At the r2SCAN+rVV10 level, C4H6CuN8 (P21/c) shows an elastic constant (C44) of 7.8 GPa, an elastic constant (C55) of 8.1 GPa, an elastic constant (C66) of 2.8 GPa, an elastic constant (C15) of 1.1 GPa, an elastic constant (C25) of 1.6 GPa and an elastic constant (C35) of 1.8 GPa.
At the r²SCAN level, CuSrGe (I4$_1$md) shows a colour CIELAB (L*) of 79, a colour CIELAB (a*) of 0.00, a colour CIELAB (b*) of 15 and a colour CIELAB (C*) of 15.
At the r²SCAN level, Co$_2$Ti$_3$Zr$_4$ (C2/m) shows a resistivity times mean free path along worst axis of 29.6 ×10⁻¹⁶ Ω m².
At the r²SCAN level, Bi$_2$La$_2$O$_7$ (Fd$\bar{3}$m) shows a density of 7.70 g/cm³.
At the r²SCAN level, SnGaHf$_4$C$_2$ (P$\bar{6}$m2) shows an energy of formation of -0.84 eV per atom.
According to r²SCAN, In$_2$AgCa$_3$ (Cmmm) has an electrons per atom (filled shells, Ag 4d) of 9.9, a band centre from the Fermi level (filled shells, Ag 4d) of -4.86 eV, an electrons per atom (filled shells, In 5s) of 1.6, a band centre from the Fermi level (filled shells, In 5s) of -5.27 eV, an electrons per atom (filled shells, In 5p) of 2.9 and a band centre from the Fermi level (filled shells, In 5p) of -1.59 eV.
At the r2SCAN+rVV10 level, BaSe$_2$ (I4$_1$/amd) shows a hole mass (in the ab plane) of 0.72 m_e and a hole mass (along c) of 1.1 m_e.
At the r²SCAN level, SnPd$_7$Ge$_2$ (I4/mmm) shows a mean Bader charge (Pd) of -0.26 e, a mean Bader charge (Sn) of 0.81 e and a mean Bader charge (Ge) of 0.50 e.
According to r²SCAN, Ga$_2$ZnNiLa (Imm2) has a wavelength (dip in reflectance) of 550 nm and a reflectance (dip in reflectance) of 50 %.
According to r²SCAN, LuNi4Cd (F-43m) has a plasma frequency of 3.82 eV, a rms Fermi velocity of 3.42 ×10⁵ m/s and a resistivity times mean free path of 12.0 ×10⁻¹⁶ Ω m².
According to r²SCAN, Sn$_2$Ni$_4$YCa (P$\bar{6}$m2) has a permittivity at 633 nm (ε1) of -2.8 and a permittivity at 633 nm (ε2) of 11.
At the r2SCAN+rVV10 shifted to the HSE06 gap level, Sr2Mg2Sb3 (C2/m) shows a calculated onset above band gap of 0.49 eV, an onset of direct absorption at 10 per μm of 1.90 eV, a direct absorption at 589 nm of 11 per μm and an efficiency of an ideal solar cell 0.5 μm thick by direct absorption of 19.4 %.
According to r²SCAN, NiZrC (P$\bar{6}$2m) has a wavelength (dip in reflectance) of 520 nm and a reflectance (dip in reflectance) of 41 %.
At the r2SCAN+rVV10 level, Cs$_2$CuCmBr$_6$ (Fm$\bar{3}$m) shows a sizes of spin moments (with spin-orbit coupling, Cm) of 6.55 μB.
At the r²SCAN level, Ru$_3$V$_2$ (I4/mmm) shows a net moment of 0.00 μB per atom.
At the r²SCAN level, recoil-free γ-ray resonance absorption by iridium-193 in Ir$_4$Ca$_2$GeSi$_3$ (P$\bar{4}$m2) shows a mean isomer shift against Ir metal of 0.67 mm/s.